Q: What does PBE0 give for ScGa4Al3N8 [Pm] (-3% [100] uniaxial strain)?
A: The calculated bandgap energy is 4.59 eV.

Task: estimate the RPBE result for VOTe [Pmn21].
Answer: D(E) averaged from about 0.2 eV below to about 0.2 eV above E_F 0.579 states/eV per atom, DOS spin polarization near E_F 44.41 % and largest local magnetic moment (spin contribution) 1.795 Bohr magnetons

Q: What does DFT (PBE) give for TaNbC [P3m1]?
A: The volume is 14.1 A^3/atom.

Task: estimate the HSE06@PBE result for Ga3Al2P5 [Cm] (-3% [100] uniaxial strain).
Answer: calculated E_g^dir 2.867 eV

Task: estimate the DFT (PBEsol) result for HfWN2 [P-6m2] (+3.38% [0001]/[11-20] shear strain).
Answer: calculated bandgap energy 0.00 eV

Q: What does DFT (PBE) give for Ge3Sn3N8 [P-6] (+1.2% biaxial strain parallel to (0001))?
A: The perpendicular strain ε_⊥ along the (0001) normal is -0.390 %.

Task: estimate the r2SCAN0 result for BiSbTe3 [R3m].
Answer: calculated bandgap energy 0.90 eV

Task: estimate the HSE06@PBE result for In2AlBN4 [P3m1] (pressurized to 8 GPa).
Answer: calculated bandgap energy 1.91 eV

Task: estimate the DFT (PBEsol) result for an atomically thin sheet of Sb2Te3 (uniaxial strain ε_xx = +0.8%, x ∥ shortest lattice vector).
Answer: energy relative to the unstrained structure 0.272 meV per atom and uniaxial stress (tension positive) 0.465 N/m

Task: estimate the HSE06@PBE result for PbZnSSe [P3m1].
Answer: calculated E_g^dir 1.060 eV

Task: estimate the PET-OMAD-S (machine-learned potential) result for HfW3Si8 [Cmmm].
Answer: volume 13.9 A^3/atom

Q: What does r2SCAN meta-GGA give for W2Si3C5 [I-4m2] (under biaxial strain of -3% in the (001) plane, other dimensions fixed) (remark: doubtful: the average over energy may be far from the value at the Fermi level itself, and can even change the other way)?
A: The D(E) averaged from about 0.2 eV below to about 0.2 eV above E_F is 0.327 states/eV per atom.

Q: What does DFT (PBE) give for InGaAl2O6 [Cm] (-2% uniaxial strain along [100])?
A: The volume is 10.9 A^3/atom.

Q: What does DFT-LDA give for CdHgTe2 [P3m1] (pressurized to 4 GPa)?
A: The lowest Γ-point phonon frequency excluding acoustic modes (imaginary reported as negative) is 13.09 1/cm.

Q: What does DFT (PBE) give for Ga3AlO6 [Cm]?
A: The hole effective mass (harmonic mean over directions) is 4.393 m_e.

Task: estimate the DFT (PBEsol) result for BiPb2TaO6 [C2/m].
Answer: hole effective mass (harmonic mean over directions) 0.472 m_e

Q: What does DFT (PBEsol) give for trigonal Se (remark: doubtful: it relaxed to a cell whose proportions differ from the given one's by over 8%; without LO-TO splitting)?
A: The maximum zone-center phonon frequency (no LO-TO splitting) is 201 1/cm.
As measured, Se (P3121) has a highest zone-centre phonon of 29.5 meV (trigonal, A1 mode, Raman).

Q: What does DFT (PBE) give for AlInO3 [P63/mmc]?
A: The average electron effective mass is 0.26 m_e.

Q: What does PET-MAD-S 1.6 (machine-learned potential) give for Ga4PAs2Sb [Pm]?
A: The E_f is -0.38 eV/atom.

Q: What does r2SCAN meta-GGA give for HfZrTi2O8 [P2] (+1.5% uniaxial strain along [010])?
A: The calculated E_g^dir is 3.554 eV.

Q: What does DFT (PBE) give for Y6ScGaN8 [C2/m] (+1% [001] uniaxial strain)?
A: The unit-cell parameter a is 22.08 Å, the b-axis lattice constant is 3.371 Å, the cell parameter along the c axis is 5.990 Å, the calculated density is 5.697 g/cm^3, the average distance from each atom to its closest neighbor is 2.356 Å and the distance from yttrium to the closest atom in its first coordination shell is 2.372 Å.

Task: estimate the DFT (PBEsol) result for ZrGeSi [C2/c] (-3.6% [001] uniaxial strain).
Answer: D(E) averaged from about 0.2 eV below to about 0.2 eV above E_F 0.313 states/eV per atom, energy relative to the unstrained structure 21.00 meV per atom and uniaxial stress σ (positive in tension) -10.96 GPa

Q: What does DFT (PBEsol) give for Hf3MoSi4 [Pm] (remark: doubtful: it includes the strain energy of another functional's geometry)?
A: The E_f is -0.70 eV/atom.

Task: estimate the DFT-LDA result for LuFe2 [Fd-3m].
Answer: calculated bandgap energy 0.00 eV